crystal; system; theory; remark; change in apparent activation energy relative to the clean surface, both measured from the gas phase [eV]
the reaction RhCl3* → RhCl2* + Cl* on Rh(111) precovered with 9.9 O per nm²; 1.01 nm² cell; optB88-vdW//rev-vdW-DF2; "the same calculation in rev-vdW-DF2 missed its lab check on clean surfaces' barriers; the layer rearranges into a higher form than its reference, and a lower one may exist; the search may have missed a lower arrangement of the layer; the clean surface's value is doubtful"; 2.71
formation of Mo(PF3)5* and PF3* from Mo(PF3)6* on molybdenum (110) precovered with NH at an areal density of 6.8 × 10¹⁴ cm⁻²; 1.75 nm² cell; r²SCAN+rVV10//rev-vdW-DF2; "the same calculation in rev-vdW-DF2 missed its lab check on clean surfaces' barriers; only an estimate, as no saddle converged; the clean surface's value is doubtful"; 0.14
loss of one H atom from adsorbed CH3CH2I to the Ru(0001) surface, leaving CH3CHI* and H*, at a CH3 precoverage of 5.9 per nm²; 1.02 nm² cell; rev-vdW-DF2; "this method missed its lab check on clean surfaces' barriers; the barrier may be too high, as the path starts above the reactants' lowest state; the clean surface's value is doubtful"; 1.36
loss of one H atom from adsorbed IrH(CO)4 to the Ir(111) surface, leaving Ir(CO)4* and H*, at a NH precoverage of 5.8 per nm²; 1.03 nm² cell; r²SCAN+rVV10//rev-vdW-DF2; "the same calculation in rev-vdW-DF2 missed its lab check on clean surfaces' barriers; the layer rearranges into a higher form than its reference, and a lower one may exist; the clean surface's value is doubtful"; 0.58